Computed values

Mg₁₅CuPb₈ (F4̄3m) by vdW-DF3-opt2 => D(E) averaged from about 0.4 eV below to about 0.4 eV above E_F 0.172 states/eV per atom
Ba₂IrO₄ (I4/mmm), Se incorporated on the O sublattice (Se_{O}) (next to 1 Ir), site fraction 1/20 by DFT-HSE06 => D(E) averaged from about 0.4 eV below to about 0.4 eV above E_F 0.265 states/eV per atom
ordered Hg₀.₅Zn₀.₅O (101̄0) surface (R3̄m), 5.5-Å-thick slab by DFT-HSE06 => IP 5.84 eV
CaRhN (P4/mmm) by PET-MAD-S 1.6 (machine-learned potential) (remark: without LO-TO splitting) => ω_max(Γ) 816 cm^-1
TiSn₃S₅Se₃ (P1) by HISS => D(E) averaged from about 0.4 eV below to about 0.4 eV above E_F 0.034 states/eV per atom
ordered Cs₀.₆Li₀.₄Br (Cm), I incorporated on the Br sublattice (I_{Br}) (3-fold site), site fraction 1/15 by WC => calculated largest energy gap near the Fermi level 3.926 eV, calculated gap between the highest occupied and lowest unoccupied levels 3.926 eV
CuZn2GaSe4 (R3m), neutral Ga vacancy, 32-atom cell, from the pure elements by BEEF-vdW (remark: doubtful: it includes the strain energy of another functional's geometry) => formation energy E_f -0.79 eV
UAuCu₄ (F4̄3m), Zn incorporated on the Cu sublattice (Zn_{Cu}), with 25% zinc by DFT (LDA) (remark: not the ground state) => D(E) averaged from about 0.4 eV below to about 0.4 eV above E_F 1.341 states/eV per atom, near-E_F spin polarization 88.11 %, total spin magnetic moment of the cell 2.002 Bohr magnetons, max. atomic spin moment m_s 1.821 Bohr magnetons
Sr2Ru2As2N (C2/m), P substituting for As, 1 in 8 by PET-OMAD-S (machine-learned potential) => substitution energy -0.46 eV
Ag₂F₅ (100) surface (C2/c), 13.5-Å-thick slab by DFT-PBEsol => work function φ 7.04 eV
2H-NbS₂, W incorporated on the Nb sublattice (W_{Nb}), site fraction 1/8 by GFN1-xTB (tight binding) (remark: doubtful: it relaxed to a cell whose proportions differ from the given one's by over 8%) => D(E) averaged from about 0.4 eV below to about 0.4 eV above E_F 0.889 states/eV per atom
MoSe₂ (Pa3̄) by DFT-HSE06 => D(E) averaged from about 0.4 eV below to about 0.4 eV above E_F 0.055 states/eV per atom, near-E_F spin polarization -50.17 %, max. atomic spin moment m_s 2.142 Bohr magnetons
ordered In₀.₄Ga₀.₆Sb (100) surface (I4̄m2), 6.7-Å-thick slab by DFT-HSE06 => calculated direct band gap 0.664 eV; vs experiment: bulk In0.4Ga0.6Sb (alloy, F-43m): band gap = 0.4 eV (polycrystal, 300 K, electrical and optical)
Sn2Pt2S7Te (Cm), neutral S vacancy (site 3 of 5), 24-atom cell, from the pure elements by DFT-r2SCAN => formation energy E_f 1.79 eV
Cd₃Zn₃Te₄Se₂ (Cm) by DFT-PBEsol => calculated energy gap 0.35 eV
Mo₂GaC MAX phase (P6₃/mmc) by HISS => D(E) averaged from about 0.2 eV below to about 0.2 eV above E_F 0.426 states/eV per atom